Task: estimate the harmonic transition-state theory on rev-vdW-DF2 result for AlCl3* → AlCl2* + Cl* on Al/Ir-terminated IrAl(110) with 7.8 Cl per nm² already adsorbed (lateral cell area: 1.02 nm²) (remark: this method missed its lab check on clean surfaces' barriers; an adsorbed state may be short-lived; it may split as it lands; the layer rearranges into a higher form than its reference, and a lower one may exist; only an estimate, as no saddle converged; may be too fast, as any rise to the separated fragments isn't counted; the reactant is unbound in this method, so this means little).
Answer: log₁₀ of the forward rate constant kf (s⁻¹) at 200 °C 8.5, log₁₀ of the forward rate constant kf (s⁻¹) at 300 °C 9.2 and log₁₀ of the forward rate constant kf (s⁻¹) at 400 °C 9.7

Task: estimate the harmonic transition-state theory on RPBE//rev-vdW-DF2 result for acac loss from adsorbed Ir(CH2CH)(C2H4)(acac), giving Ir(CH2CH)(C2H4)* + acac*, on Ir(100) (acac: acetylacetonate) (remark: the saddle has no imaginary mode on a rigid slab; the barrier may be too low, as DFT didn't follow the whole path).
Answer: log₁₀ of the forward rate constant kf (s⁻¹) at 200 °C 4.7, log₁₀ of the forward rate constant kf (s⁻¹) at 300 °C 6.1, log₁₀ of the forward rate constant kf (s⁻¹) at 400 °C 7.0 and 300 °C reverse rate constant per site at unit coverages, log10(k/s⁻¹) 0.6

Q: What does harmonic transition-state theory on rev-vdW-DF2 give for the NbCl5* + H* → NbCl4* + HCl* step on Si-terminated NbSi2(10-12) bearing a H precoverage of 9.8 atoms per nm² (lateral cell area: 1.53 nm²) (remark: this method missed its lab check on clean surfaces' barriers; the surface itself rearranges; the layer rearranges into a higher form than its reference, and a lower one may exist; may be too fast, as any rise to the separated fragments isn't counted)?
A: The log10 of the forward rate constant in site⁻¹ s⁻¹ at 200 °C and unit coverages is -3.5, the log10 of the forward rate constant in site⁻¹ s⁻¹ at 300 °C and unit coverages is -0.4 and the log10 of the forward rate constant in site⁻¹ s⁻¹ at 400 °C and unit coverages is 1.7.

Task: estimate the harmonic transition-state theory on RPBE//rev-vdW-DF2 result for the reaction Ru(hfac)2(CO)2* → Ru(hfac)(CO)2* + hfac* on Ru(0001) precovered with 5.0 O per nm² (1.59 nm² cell, hfac: hexafluoroacetylacetonate) (remark: the barrier may be too high, as the path starts above the reactants' lowest state; DFT didn't follow the whole path; may be too fast, as any rise to the separated fragments isn't counted; the reactant is unbound in this method, so this means little).
Answer: log₁₀ of the forward rate constant kf (s⁻¹) at 200 °C 3.1, log₁₀ of the forward rate constant kf (s⁻¹) at 300 °C 4.9 and log₁₀ of the forward rate constant kf (s⁻¹) at 400 °C 6.2

Q: What does harmonic transition-state theory on r2SCAN+rVV10//rev-vdW-DF2 give for the reaction HfCp2NCl* + H* → HfCp2N* + HCl* on Hf/N-terminated HfN(100) (remark: the same calculation in rev-vdW-DF2 missed its lab check on barriers; a much lower path may exist; only an estimate, as no saddle converged; a reactant or product has no intact minimum)?
A: The log10 of the forward rate constant in site⁻¹ s⁻¹ at 200 °C and unit coverages is -25.5, the log10 of the forward rate constant in site⁻¹ s⁻¹ at 300 °C and unit coverages is -18.7 and the log10 of the forward rate constant in site⁻¹ s⁻¹ at 400 °C and unit coverages is -13.9.

Task: estimate the harmonic transition-state theory on RPBE//rev-vdW-DF2 result for the decomposition of surface-bound SiH3N(CH3)2 to surface-bound SiH2N(CH3)2 and H on Si-terminated PtSi(011) (b < a < c) bearing an Si precoverage of 15.8 per nm² (lateral cell area: 1.58 nm²) (remark: the surface itself rearranges; the search may have missed a lower arrangement of the layer; may be too fast, as any rise to the separated fragments isn't counted).
Answer: log₁₀ of the forward rate constant kf (s⁻¹) at 200 °C 4.3, log₁₀ of the forward rate constant kf (s⁻¹) at 300 °C 5.7, log₁₀ of the forward rate constant kf (s⁻¹) at 400 °C 6.7 and log₁₀ of the surface reaction probability per collision from the gas phase at 300 °C -13.8

Q: What does harmonic transition-state theory on optB88-vdW//rev-vdW-DF2 give for Si3H8* → SiH3SiH2SiH2* + H* over Si-terminated tetragonal MoSi2(112) in the presence of 1.8 C6H6 per nm² (lateral cell area: 1.65 nm²) (remark: the same calculation in rev-vdW-DF2 missed its lab check on clean surfaces' barriers)?
A: The log₁₀ of the forward rate constant kf (s⁻¹) at 200 °C is 3.4, the log₁₀ of the forward rate constant kf (s⁻¹) at 300 °C is 4.8 and the log₁₀ of the forward rate constant kf (s⁻¹) at 400 °C is 5.8.

Task: estimate the harmonic transition-state theory on RPBE//rev-vdW-DF2 result for the reaction H2O* → OH* + H* on Mo(321) precovered with 3.0 (CH3)3CN per nm² (1.67 nm² cell) (remark: the layer rearranges into a lower form than its reference; the layer has a lower arrangement that the search missed; counts from the reactant's rearranged layer; the top may be too high, as its layer is in a higher form than the reactant's; the search may have missed a lower arrangement of the layer).
Answer: log₁₀ of the forward rate constant kf (s⁻¹) at 200 °C 6.3, log₁₀ of the forward rate constant kf (s⁻¹) at 300 °C 7.4 and log₁₀ of the forward rate constant kf (s⁻¹) at 400 °C 8.2

Q: What does harmonic transition-state theory on rev-vdW-DF2 give for the reaction Sc(MeCp)3* → Sc(cyclo[C(CH2)CHCHCHCH])(MeCp)2* + H* on Al/Sc-terminated Al3Sc(111) precovered with 3.4 C2H5 per nm² (lateral cell area: 2.03 nm²) (remark: this method missed its lab check on clean surfaces' barriers; the surface itself rearranges; the layer rearranges into a higher form than its reference, and a lower one may exist; may be too fast, as any rise to the separated fragments isn't counted)?
A: The log₁₀ of the forward rate constant kf (s⁻¹) at 200 °C is 2.9, the log₁₀ of the forward rate constant kf (s⁻¹) at 300 °C is 4.5 and the log₁₀ of the forward rate constant kf (s⁻¹) at 400 °C is 5.7.

Task: estimate the harmonic transition-state theory on RPBE//rev-vdW-DF2 result for the reaction Rh(CH2CHCHCH2)(Cp)* → Rh(CH2CHCHCH2)* + (Cp)* on Rh(111) precovered with 1.9 (Cp) per nm² (1.57 nm² cell) (remark: an adsorbate's ring lies on the surface, and has nearly left its metal; an adsorbed state may be short-lived; no saddle, as the path falls straight to the products; may be too fast, as any rise to the separated fragments isn't counted; the reactant is unbound in this method, so this means little).
Answer: log₁₀ of the forward rate constant kf (s⁻¹) at 200 °C 13.0, log₁₀ of the forward rate constant kf (s⁻¹) at 300 °C 13.1 and log₁₀ of the forward rate constant kf (s⁻¹) at 400 °C 13.1

Task: estimate the harmonic transition-state theory on optB88-vdW//rev-vdW-DF2 result for the reaction SiCl2OCH(CH3)2* → CH3CH(CH3)O* + SiCl2* on Si/Ti-terminated Ti5Si3(0001) (remark: the same calculation in rev-vdW-DF2 missed its lab check on barriers; the program warned about an electronic state; the barrier may be too low, as DFT didn't follow the whole path).
Answer: log₁₀ of the forward rate constant kf (s⁻¹) at 200 °C 3.7, log₁₀ of the forward rate constant kf (s⁻¹) at 300 °C 5.4, log₁₀ of the forward rate constant kf (s⁻¹) at 400 °C 6.5 and 300 °C reverse rate constant per site at unit coverages, log10(k/s⁻¹) -4.9

Task: estimate the harmonic transition-state theory on r2SCAN+rVV10//rev-vdW-DF2 result for the reaction CH3CH(CH3)O* → CH3C(CH3)O* + H* on Si/Ti-terminated C54-TiSi2(131) (axes a < b < c) (remark: the same calculation in rev-vdW-DF2 missed its lab check on barriers).
Answer: log₁₀ of the forward rate constant kf (s⁻¹) at 200 °C 2.7, log₁₀ of the forward rate constant kf (s⁻¹) at 300 °C 4.5, log₁₀ of the forward rate constant kf (s⁻¹) at 400 °C 5.8 and 300 °C reverse rate constant per site at unit coverages, log10(k/s⁻¹) 8.4

Task: estimate the harmonic transition-state theory on optB88-vdW//rev-vdW-DF2 result for the reaction CCHCCC* → CCHCC* + C* on Al/Ru-terminated RuAl(110) (remark: the same calculation in rev-vdW-DF2 missed its lab check on barriers).
Answer: log₁₀ of the forward rate constant kf (s⁻¹) at 200 °C 1.8, log₁₀ of the forward rate constant kf (s⁻¹) at 300 °C 3.7, log₁₀ of the forward rate constant kf (s⁻¹) at 400 °C 5.1 and 300 °C reverse rate constant per site at unit coverages, log10(k/s⁻¹) -0.4

Q: What does harmonic transition-state theory on RPBE//rev-vdW-DF2 give for the reaction SiH3CH3* → SiH2CH3* + H* on Ni-terminated δ-Ni2Si(100) (axes b < a < c) precovered with 7.6 CH3 per nm² (lateral cell area: 1.05 nm²) (remark: the layer rearranges into a higher form than its reference, and a lower one may exist; the search may have missed a lower arrangement of the layer; getting through the layer probably has a higher barrier; the reactant is unbound in this method, so this means little)?
A: The log₁₀ of the forward rate constant kf (s⁻¹) at 200 °C is -6.3, the log₁₀ of the forward rate constant kf (s⁻¹) at 300 °C is -3.5 and the log₁₀ of the forward rate constant kf (s⁻¹) at 400 °C is -1.5.

Task: estimate the harmonic transition-state theory on optB88-vdW//rev-vdW-DF2 result for the reaction HfCp2Cl2* → HfCpCl2* + (Cp)* on Si-terminated HfSi(210) (axes b < c < a) (remark: the same calculation in rev-vdW-DF2 missed its lab check on barriers; DFT didn't follow the whole path).
Answer: log₁₀ of the forward rate constant kf (s⁻¹) at 200 °C 4.4, log₁₀ of the forward rate constant kf (s⁻¹) at 300 °C 5.9, log₁₀ of the forward rate constant kf (s⁻¹) at 400 °C 7.0, 300 °C reverse rate constant per site at unit coverages, log10(k/s⁻¹) -1.2 and log₁₀ of the surface reaction probability per collision from the gas phase at 300 °C 0.0

Q: What does harmonic transition-state theory on rev-vdW-DF2 give for the elementary step CH3CH2C* → CH3CHC* + H* on the Al/Cu-terminated θ-CuAl2(101) surface (remark: this method missed its lab check on barriers)?
A: The log₁₀ of the forward rate constant kf (s⁻¹) at 200 °C is 3.6, the log₁₀ of the forward rate constant kf (s⁻¹) at 300 °C is 5.2, the log₁₀ of the forward rate constant kf (s⁻¹) at 400 °C is 6.3 and the 300 °C reverse rate constant per site at unit coverages, log10(k/s⁻¹) is 4.2.

Q: What does harmonic transition-state theory on RPBE//rev-vdW-DF2 give for the reaction Co(acac)2* → Co(CH3C(O)CHC(CH2)O)(acac)* + H* on Si-terminated CoSi2(111) precovered with 8.1 H per nm² (1.49 nm² cell, acac: acetylacetonate) (remark: the layer has a lower arrangement that the search missed; may be too fast, as any rise to the separated fragments isn't counted; the reactant is unbound in this method, so this means little)?
A: The log₁₀ of the forward rate constant kf (s⁻¹) at 200 °C is 9.8, the log₁₀ of the forward rate constant kf (s⁻¹) at 300 °C is 10.6 and the log₁₀ of the forward rate constant kf (s⁻¹) at 400 °C is 11.1.

Q: What does harmonic transition-state theory on r2SCAN+rVV10//rev-vdW-DF2 give for CH3O(a) → CH3(a) + O(a) on the Si-terminated (110) face of Mo5Si3 (remark: the same calculation in rev-vdW-DF2 missed its lab check on barriers)?
A: The log₁₀ of the forward rate constant kf (s⁻¹) at 200 °C is 2.2, the log₁₀ of the forward rate constant kf (s⁻¹) at 300 °C is 4.4, the log₁₀ of the forward rate constant kf (s⁻¹) at 400 °C is 5.9 and the 300 °C reverse rate constant per site at unit coverages, log10(k/s⁻¹) is -5.4.

Task: estimate the harmonic transition-state theory on r2SCAN+rVV10//rev-vdW-DF2 result for CH3N(a) → CH2N(a) + H(a) on the Al-terminated (100) face of NiAl (remark: the same calculation in rev-vdW-DF2 missed its lab check on barriers).
Answer: log₁₀ of the forward rate constant kf (s⁻¹) at 200 °C 11.1, log₁₀ of the forward rate constant kf (s⁻¹) at 300 °C 11.4, log₁₀ of the forward rate constant kf (s⁻¹) at 400 °C 11.6 and 300 °C reverse rate constant per site at unit coverages, log10(k/s⁻¹) 9.4

Q: What does harmonic transition-state theory on RPBE//rev-vdW-DF2 give for Si(CH3)(OC(CH3)(CHC(CH3)(O)))* → SiOC(CH3)(CHC(CH3)(O))* + CH3* on Pt(111) (remark: the barrier may be too low, as DFT didn't follow the whole path)?
A: The log₁₀ of the forward rate constant kf (s⁻¹) at 200 °C is -4.6, the log₁₀ of the forward rate constant kf (s⁻¹) at 300 °C is -1.7, the log₁₀ of the forward rate constant kf (s⁻¹) at 400 °C is 0.3 and the 300 °C reverse rate constant per site at unit coverages, log10(k/s⁻¹) is 4.0.

Task: estimate the harmonic transition-state theory on rev-vdW-DF2 result for the reaction Ni(acac)* + H* → Ni* + Hacac* on Al-terminated Ni2Al3(10-11) (Hacac: acetylacetone (enol), acac: acetylacetonate) (remark: this method missed its lab check on barriers; the barrier may be far too high, as the path may not begin at the reactant's lowest pose; only an estimate, as no saddle converged).
Answer: log10 of the forward rate constant in site⁻¹ s⁻¹ at 200 °C and unit coverages -8.4, log10 of the forward rate constant in site⁻¹ s⁻¹ at 300 °C and unit coverages -4.6, log10 of the forward rate constant in site⁻¹ s⁻¹ at 400 °C and unit coverages -2.0 and 300 °C reverse rate constant per site at unit coverages, log10(k/s⁻¹) 3.9

Task: estimate the harmonic transition-state theory on r2SCAN+rVV10//rev-vdW-DF2 result for the reaction Ni(dmap)2* → Ni(CH3N(CH3)CHCH(CH3)O)(dmap)* + H* on Ni/Si-terminated NiSi(111) precovered with 3.9 I per nm² (1.54 nm² cell, dmap: 1-dimethylamino-2-propoxide) (remark: the same calculation in rev-vdW-DF2 missed its lab check on clean surfaces' barriers; the barrier may be far too high, as the path may not begin at the reactant's lowest pose; the layer rearranges into a higher form than its reference, and a lower one may exist; may be too fast, as any rise to the separated fragments isn't counted).
Answer: log₁₀ of the forward rate constant kf (s⁻¹) at 200 °C -12.7, log₁₀ of the forward rate constant kf (s⁻¹) at 300 °C -8.3 and log₁₀ of the forward rate constant kf (s⁻¹) at 400 °C -5.3

Task: estimate the harmonic transition-state theory on r2SCAN+rVV10//rev-vdW-DF2 result for the reaction MoF6* → MoF5* + F* on Si-terminated Mo3Si(110) precovered with 3.0 N(CH3)2 per nm² (1.35 nm² cell) (remark: the same calculation in rev-vdW-DF2 missed its lab check on clean surfaces' barriers; the layer rearranges into a higher form than its reference, and a lower one may exist; may be too fast, as any rise to the separated fragments isn't counted).
Answer: log₁₀ of the forward rate constant kf (s⁻¹) at 200 °C 5.9, log₁₀ of the forward rate constant kf (s⁻¹) at 300 °C 7.0 and log₁₀ of the forward rate constant kf (s⁻¹) at 400 °C 7.8

Task: estimate the harmonic transition-state theory on optB88-vdW//rev-vdW-DF2 result for the reaction Mo(NH2)(PF3)4* → Mo(NH)(PF3)4* + H* on Mo/N-terminated β-Mo2N(001) (remark: the same calculation in rev-vdW-DF2 missed its lab check on barriers).
Answer: log₁₀ of the forward rate constant kf (s⁻¹) at 200 °C 2.4, log₁₀ of the forward rate constant kf (s⁻¹) at 300 °C 4.3 and log₁₀ of the forward rate constant kf (s⁻¹) at 400 °C 5.7

Task: estimate the harmonic transition-state theory on r2SCAN+rVV10//rev-vdW-DF2 result for the reaction Co(tmeda)Cl2* + Si(CH3)3* → Co(tmeda)Cl* + SiCl(CH3)3* on Co(0001) (tmeda: tetramethylethylenediamine) (remark: the same calculation in rev-vdW-DF2 missed its lab check on barriers; a bond is so stretched that an adsorbate may be little more than its pieces; the barrier may be far too high, as the path may not begin at the reactant's lowest pose; the path may not begin at the reactant's pose; only an estimate, as no saddle converged).
Answer: log10 of the forward rate constant in site⁻¹ s⁻¹ at 200 °C and unit coverages -11.6, log10 of the forward rate constant in site⁻¹ s⁻¹ at 300 °C and unit coverages -7.2 and log10 of the forward rate constant in site⁻¹ s⁻¹ at 400 °C and unit coverages -4.2